Computed values

crystal, case, functional, net Hirshfeld charge on the Co atom [e], Hirshfeld fragment charge of Cp [e], carbonyl ligand Hirshfeld charge q(CO) [e], Hirshfeld group charge of methyl isocyanide [e]
gaseous CoCp(CO)(CNMe), name: carbonyl(cyclopentadienyl)(methyl isocyanide)cobalt, ωB97X-D3(BJ), -0.02, -0.04, -0.07, 0.14